First-principles data

compound & space group & case & functional & remark & result \\
\hline
MoAl3Cu2 intermetallic & P4/mmm & - & EAM (force field) & doubtful: it relaxed to a cell whose proportions differ from the given one's by over 8% & bulk elastic modulus 106 GPa \\
Lu6TaO12 (lutetium tantalum oxide) & R-3 & - & optB88-vdW & doubtful: the average over energy may be far from the value at the Fermi level itself, and can even change the other way & average DOS within approximately ±0.4 eV of the Fermi level 0.523 states/eV per atom \\
ZrHfSe2Te2 & P-3m1 & under biaxial strain of +1% in the (0001) plane & r²SCAN+D3(BJ) & - & min. optical phonon freq. at Γ (imag. as negative) 21.30 1/cm \\
BaCu2 intermetallic & P6/mmm & - & HSE & - & calculated energy gap 0.0 eV \\
K2ZnSnBi2 intermetallic & P3m1 & - & r²SCAN & without LO-TO splitting & highest-frequency Γ mode without LO–TO splitting 174 1/cm \\
Ba2LiAuAs2 & P-6m2 & -1% biaxial strain in the (10-10) plane & GGA-PBEsol & - & average DOS within approximately ±0.2 eV of the Fermi level 0.022 states/eV per atom; strain energy 1.598 meV per atom; ⟨σ∥⟩ (tension positive) -0.995 GPa \\
Sn2PbZnS2Se2 & P2/m & - & r²SCAN & - & highest Γ-point phonon frequency of the simulation cell 251.3 1/cm \\
In2Zn2PtPdTi2 & P-4m2 & - & HSE & without LO-TO splitting & highest-frequency Γ mode without LO–TO splitting 242 1/cm \\